Computed values

* thallium tetrathiophosphate (Tl3PS4) (Pnma), (001) surface plane, Tl-terminated, with S, 2 S (out of PS2), P (out of PS2) and 2 Tl beneath: r²SCAN+rVV10 displacement of surface thallium atoms away from the middle of the slab -0.11 Å
* CoScC2(100) surface (P4/nmm), CoScC2-terminated, with CoScC2 beneath: DFT-r2SCAN E_vac − EF 3.91 eV
* VNbCu6Te8 (P-42m), Nb antisite on the Cu site, on the 2e position, fractional coordinates 0.5, 0, 0: r²SCAN+rVV10 with HSE06 band edges (remark: further charges may be stable) zero-phonon line for electron capture in charge state +1 0.81 eV, reorganisation energy λ for electron capture by a centre of charge +1 0.03 eV, PL peak position for radiative electron capture by the +1 charge state 0.77 eV, emission bandwidth at 300 K for electron capture by a center of charge +1 0.10 eV
* BaZnBO3F (P-6), vacancy on the F sublattice, in the growth regime where the defect forms most readily: r²SCAN with HSE06 band edges defect formation energy at mid-gap -0.19 eV
* Zn2CaAs2 (P-3m1), C incorporated on the As sublattice: DFT-HSE06 E(1−/0) - E_VBM 0.01 eV, E_CBM - E(1−/0) 1.27 eV
* CuGaSeS (I212121), Cu vacancy: DD-RSH-CAM E(1−/0) - E_VBM 0.06 eV, E_CBM - E(1−/0) 2.24 eV
* Ti2Ru3As2 (R3m), C on As's site, site 3a at 0 0 0.25: DFT-HSE06 E(1−/0) - E_VBM 0.00 eV, E_CBM - E(1−/0) 0.89 eV
* ScSbTe3 (Pnma), F incorporated on the Te sublattice, 4c site (0.49, 0.25, 0.62), most favorable growth conditions for this defect: r²SCAN+rVV10 with HSE06 band edges E_f(q = +1, EF = E_VBM) 0.62 eV, E_f(q = 0, EF = E_VBM) 1.55 eV, E_f(q = -1, EF = E_VBM) 2.23 eV
* AgGa2AsSe2 (I-4m2), Gd on Ag's site: r²SCAN+rVV10 with HSE06 band edges (remark: further charges may be stable; 4f levels left out) E(1+/2+) - E_VBM 0.87 eV, E_CBM - E(1+/2+) 0.04 eV, E(0/1+) - E_VBM 0.90 eV, E_CBM - E(0/1+) 0.01 eV
* Rh2B(112) surface (Pnma), B-terminated, with B and Rh beneath: DFT-r2SCAN surface energy γ 1.98 J/m^2
* lutetium tantalate (LuTaO4) (I4_1/a), Cl incorporated on the O sublattice: r²SCAN with HSE06 band edges (remark: further charges may be stable) E(0/1+) - E_VBM 4.38 eV, E_CBM - E(0/1+) 1.63 eV
* CsCl-type iron rhodium, As at infinite dilution: DFT-r2SCAN (remark: it replaces Fe) solution energy at the solubility limit 0.83 eV, solute misfit volume 0.4 Å³ per solute atom
* Mg3Nb2O8 (Cmce), Nb on Mg's site, site 4a at 0 0 0: DD-RSH-CAM E(3−/2−) - E_VBM 6.94 eV, E_CBM - E(3−/2−) 1.01 eV
* cubic magnesium arsenide (Ia-3), self-trapped hole (STH): DFT-r2SCAN (remark: no self-trapped carrier was found) E_trap 0.00 eV
* c-indium oxide, Zn incorporated on the In sublattice adjacent to Sn incorporated on the In sublattice: DFT-HSE06 (remark: the host may rearrange around Zn_In(+1)) complex binding energy for Fermi level at the host's own trapped hole's level (positive = bound) -0.33 eV
* wurtzite boron phosphide, B antisite on the P site: r²SCAN with HSE06 band edges (remark: further charges may be stable) E(2−/1−) - E_VBM 1.06 eV, E_CBM - E(2−/1−) 0.65 eV